Simulation summary

r2SCAN predicts that a carbon–carbon defect pair (CB–CN) in h-BN (at the measured lattice, charge -1, C2v symmetry, atom: the other of the defect's two C, with 1 C and 2 B as neighbours) has a largest eigenvalue of the on-site force-constant matrix (all other atoms held fixed) of 60.7 eV/Å², an intermediate principal value of the onsite force-constant tensor Φ_ii (all other atoms clamped) of 59.4 eV/Å² and a smallest eigenvalue of the on-site force-constant matrix with all other atoms held fixed of 7.43 eV/Å².
r2SCAN predicts that Zr on Y's site next to interstitial H in cubic Y2O3 [Ia-3] (charge -1, C1 symmetry, atom: the defect's H, with 4 Y and 6 O as neighbours) has a largest eigenvalue of the on-site force-constant matrix (all other atoms held fixed) of 5.11 eV/Å², an intermediate principal value of the onsite force-constant tensor Φ_ii (all other atoms clamped) of 4.51 eV/Å², a smallest eigenvalue of the on-site force-constant matrix with all other atoms held fixed of 3.21 eV/Å² and an E_ZP(H) − E_ZP(D) in the harmonic approximation of 58 meV.
r2SCAN gives Mg on Ga's site next to O on As's site in zinc-blende GaAs [F-43m] (charge 0, Cs symmetry, atom: the defect's Mg, with 1 O and 3 As as neighbours) a largest eigenvalue of the on-site force-constant matrix (all other atoms held fixed) of 9.27 eV/Å², an intermediate principal value of the onsite force-constant tensor Φ_ii (all other atoms clamped) of 5.66 eV/Å² and a smallest eigenvalue of the on-site force-constant matrix with all other atoms held fixed of 5.20 eV/Å².
r2SCAN predicts that the complex formed by carbon on the silicon site and vanadium incorporated on the silicon sublattice in 4H-SiC (4H polytype, charge +1, Cs symmetry, atom: the defect's C, with 4 C as neighbours) (remark: the defect has a further local mode, which wasn't calculated) has a largest eigenvalue of the on-site force-constant matrix (all other atoms held fixed) of 21.2 eV/Å², an intermediate principal value of the onsite force-constant tensor Φ_ii (all other atoms clamped) of 20.7 eV/Å² and a smallest eigenvalue of the on-site force-constant matrix with all other atoms held fixed of 20.2 eV/Å².
r2SCAN predicts that P on Si's site next to a vacancy of Hf in HfSiO4 [I41/amd] (charge -3, C2v symmetry, atom: the defect's P, with 4 O as neighbours) has a largest eigenvalue of the on-site force-constant matrix (all other atoms held fixed) of 79.9 eV/Å², an intermediate principal value of the onsite force-constant tensor Φ_ii (all other atoms clamped) of 64.8 eV/Å² and a smallest eigenvalue of the on-site force-constant matrix with all other atoms held fixed of 46.6 eV/Å².
r2SCAN predicts that Be on Al's site next to a vacancy of As in zinc-blende AlAs [F-43m] (charge -1, Cs symmetry, atom: the defect's Be, with 3 As as neighbours) has a largest eigenvalue of the on-site force-constant matrix (all other atoms held fixed) of 9.28 eV/Å², an intermediate principal value of the onsite force-constant tensor Φ_ii (all other atoms clamped) of 9.17 eV/Å² and a smallest eigenvalue of the on-site force-constant matrix with all other atoms held fixed of 2.82 eV/Å².
r2SCAN gives a hafnium–nitrogen defect pair (HfAl–NO) in rhombohedral perovskite LaAlO3 (charge 0, C1 symmetry, atom: the defect's N, with 1 Al, 1 Hf and 4 La as neighbours) (remark: the structure changed as it relaxed) a largest eigenvalue of the on-site force-constant matrix (all other atoms held fixed) of 42.8 eV/Å², an intermediate principal value of the onsite force-constant tensor Φ_ii (all other atoms clamped) of 9.04 eV/Å² and a smallest eigenvalue of the on-site force-constant matrix with all other atoms held fixed of 8.33 eV/Å².
r2SCAN gives N on Se's site next to Ta on W's site in 2H-WSe2 [P63/mmc] (2H polytype, at the measured lattice, charge 0, Cs symmetry, atom: the defect's N, with 2 W and 1 Ta as neighbours) a largest eigenvalue of the on-site force-constant matrix (all other atoms held fixed) of 18.9 eV/Å², an intermediate principal value of the onsite force-constant tensor Φ_ii (all other atoms clamped) of 17.3 eV/Å² and a smallest eigenvalue of the on-site force-constant matrix with all other atoms held fixed of 15.6 eV/Å².
r2SCAN gives a silicon–vacancy defect pair (SiIn–VIn) in CuAu-type In0.5Ga0.5As (In and Ga in alternate (001) planes (the real alloy is mostly random), charge -1, Cs symmetry, atom: the defect's Si, with 4 As as neighbours) (remark: a nearby empty level may soften the modes too much) a largest eigenvalue of the on-site force-constant matrix (all other atoms held fixed) of 11.4 eV/Å², an intermediate principal value of the onsite force-constant tensor Φ_ii (all other atoms clamped) of 10.1 eV/Å² and a smallest eigenvalue of the on-site force-constant matrix with all other atoms held fixed of 9.78 eV/Å².
r2SCAN gives S on Ge's site next to S on Ge's site in diamond-cubic Ge [Fd-3m] (at the measured lattice, charge +2, D3d symmetry, atom: one of the defect's two S, with 3 Ge as neighbours) a largest eigenvalue of the on-site force-constant matrix (all other atoms held fixed) of 8.53 eV/Å², an intermediate principal value of the onsite force-constant tensor Φ_ii (all other atoms clamped) of 8.52 eV/Å² and a smallest eigenvalue of the on-site force-constant matrix with all other atoms held fixed of 4.36 eV/Å².
r2SCAN predicts that a scandium–silicon defect pair (ScHf–SiHf) in polar orthorhombic HfO2 [No. 29] (charge -1, C1 symmetry, atom: the defect's Si, with 4 O as neighbours) (remark: the structure may be metastable in r2SCAN) has a largest eigenvalue of the on-site force-constant matrix (all other atoms held fixed) of 36.7 eV/Å², an intermediate principal value of the onsite force-constant tensor Φ_ii (all other atoms clamped) of 30.5 eV/Å² and a smallest eigenvalue of the on-site force-constant matrix with all other atoms held fixed of 24.5 eV/Å².
r2SCAN gives B on Si's site next to interstitial O in zinc-blende SiGe [F-43m] (an ordered alloy, charge -1, C1 but nearly Cs symmetry, atom: the defect's B, with 4 Ge as neighbours) (remark: the structure may be metastable in r2SCAN) a largest eigenvalue of the on-site force-constant matrix (all other atoms held fixed) of 13.4 eV/Å², an intermediate principal value of the onsite force-constant tensor Φ_ii (all other atoms clamped) of 11.1 eV/Å² and a smallest eigenvalue of the on-site force-constant matrix with all other atoms held fixed of 11.1 eV/Å².
r2SCAN predicts that a vacancy of Zr next to interstitial H in ZrSiO4 [I41/amd] (charge -3, C1 symmetry, atom: the defect's H, with 1 O as neighbours) has a largest eigenvalue of the on-site force-constant matrix (all other atoms held fixed) of 44.5 eV/Å², an intermediate principal value of the onsite force-constant tensor Φ_ii (all other atoms clamped) of 2.73 eV/Å², a smallest eigenvalue of the on-site force-constant matrix with all other atoms held fixed of 0.71 eV/Å² and an E_ZP(H) − E_ZP(D) in the harmonic approximation of 83 meV.
r2SCAN predicts that an oxygen–phosphorus defect pair (OP–PIn) in cubic InP [No. 216] (charge +3, C3v symmetry, atom: the defect's O, with 1 P as neighbours) has a largest eigenvalue of the on-site force-constant matrix (all other atoms held fixed) of 45.3 eV/Å², an intermediate principal value of the onsite force-constant tensor Φ_ii (all other atoms clamped) of 2.95 eV/Å² and a smallest eigenvalue of the on-site force-constant matrix with all other atoms held fixed of 2.95 eV/Å².
r2SCAN predicts that O on F's site next to O on F's site in CaF2 [Fm-3m] (charge +1, D2h symmetry, atom: the other of the defect's two O, with 1 O, 4 Ca and 4 F as neighbours) has a largest eigenvalue of the on-site force-constant matrix (all other atoms held fixed) of 41.6 eV/Å², an intermediate principal value of the onsite force-constant tensor Φ_ii (all other atoms clamped) of 8.55 eV/Å² and a smallest eigenvalue of the on-site force-constant matrix with all other atoms held fixed of 2.34 eV/Å².
r2SCAN gives Cl on O's site next to a vacancy of Zr in monoclinic ZrO2 [P21/c] (charge -1, at a 3-fold site of O, C1 symmetry, atom: the defect's Cl, with 1 O and 2 Zr as neighbours) a largest eigenvalue of the on-site force-constant matrix (all other atoms held fixed) of 24.2 eV/Å², an intermediate principal value of the onsite force-constant tensor Φ_ii (all other atoms clamped) of 5.07 eV/Å² and a smallest eigenvalue of the on-site force-constant matrix with all other atoms held fixed of 2.79 eV/Å².
r2SCAN predicts that a carbon–yttrium defect pair (CO–YHf) in ordered Hf0.5Zr0.5O2 [No. 7] (polar orthorhombic phase, Hf and Zr in alternate (001) planes, charge +1, at a 3-fold site of O, C1 symmetry, atom: the defect's C, with 2 O and 2 Zr as neighbours) has a largest eigenvalue of the on-site force-constant matrix (all other atoms held fixed) of 33.4 eV/Å², an intermediate principal value of the onsite force-constant tensor Φ_ii (all other atoms clamped) of 14.5 eV/Å² and a smallest eigenvalue of the on-site force-constant matrix with all other atoms held fixed of 12.5 eV/Å².
r2SCAN gives Al on Sc's site next to a vacancy of Sc in cubic Sc2O3 [Ia-3] (charge 0, C1 symmetry, atom: the defect's Al, with 5 O as neighbours) a largest eigenvalue of the on-site force-constant matrix (all other atoms held fixed) of 22.6 eV/Å², an intermediate principal value of the onsite force-constant tensor Φ_ii (all other atoms clamped) of 20.0 eV/Å² and a smallest eigenvalue of the on-site force-constant matrix with all other atoms held fixed of 12.2 eV/Å².
r2SCAN gives lithium incorporated on the gallium sublattice (LiGa) in wurtzite GaN (charge -2, C3v symmetry, atom: the defect's Li, with 4 N as neighbours) a largest eigenvalue of the on-site force-constant matrix (all other atoms held fixed) of 5.92 eV/Å², an intermediate principal value of the onsite force-constant tensor Φ_ii (all other atoms clamped) of 5.91 eV/Å² and a smallest eigenvalue of the on-site force-constant matrix with all other atoms held fixed of 5.46 eV/Å².
r2SCAN gives a hafnium–hydrogen defect pair (Hf_Al–H_i) in theta-Al2O3 [No. 12] (charge -2, Cs symmetry, atom: the defect's H, with 2 Al, 1 Hf and 1 O as neighbours) a largest eigenvalue of the on-site force-constant matrix (all other atoms held fixed) of 10.5 eV/Å², an intermediate principal value of the onsite force-constant tensor Φ_ii (all other atoms clamped) of 8.09 eV/Å², a smallest eigenvalue of the on-site force-constant matrix with all other atoms held fixed of 5.94 eV/Å² and an E_ZP(H) − E_ZP(D) in the harmonic approximation of 80 meV.
r2SCAN gives a boron–carbon defect pair (B_C–C_i) in C [No. 227] (charge 0, C1 but nearly Cs symmetry, atom: the defect's C, with 2 C and 1 B as neighbours) a largest eigenvalue of the on-site force-constant matrix (all other atoms held fixed) of 123.3 eV/Å², an intermediate principal value of the onsite force-constant tensor Φ_ii (all other atoms clamped) of 42.0 eV/Å² and a smallest eigenvalue of the on-site force-constant matrix with all other atoms held fixed of 5.48 eV/Å².
r2SCAN predicts that a nitrogen–phosphorus defect pair (NS–PS) in 2H-MoS2 (2H polytype, at the measured lattice, charge 0, C3v symmetry, atom: the defect's N, with 3 Mo and 1 P as neighbours) (remark: the structure may be metastable in r2SCAN) has a largest eigenvalue of the on-site force-constant matrix (all other atoms held fixed) of 20.5 eV/Å², an intermediate principal value of the onsite force-constant tensor Φ_ii (all other atoms clamped) of 20.1 eV/Å² and a smallest eigenvalue of the on-site force-constant matrix with all other atoms held fixed of 11.7 eV/Å².
r2SCAN predicts that interstitial H next to interstitial H in alpha-SnO [P4/nmm] (charge +2, C1 symmetry, atom: the defect's H with the longer distance to its nearest O, with 1 O as neighbours) (remark: the structure may be metastable in r2SCAN) has a largest eigenvalue of the on-site force-constant matrix (all other atoms held fixed) of 36.7 eV/Å², an intermediate principal value of the onsite force-constant tensor Φ_ii (all other atoms clamped) of 3.88 eV/Å², a smallest eigenvalue of the on-site force-constant matrix with all other atoms held fixed of 2.44 eV/Å² and an E_ZP(H) − E_ZP(D) in the harmonic approximation of 88 meV.
r2SCAN predicts that Ca on Al's site next to interstitial H in wurtzite AlN [P63mc] (charge +1, C1 symmetry, atom: the defect's H, with 1 N as neighbours) has a largest eigenvalue of the on-site force-constant matrix (all other atoms held fixed) of 38.8 eV/Å², an intermediate principal value of the onsite force-constant tensor Φ_ii (all other atoms clamped) of 3.84 eV/Å², a smallest eigenvalue of the on-site force-constant matrix with all other atoms held fixed of 3.41 eV/Å² and an E_ZP(H) − E_ZP(D) in the harmonic approximation of 92 meV.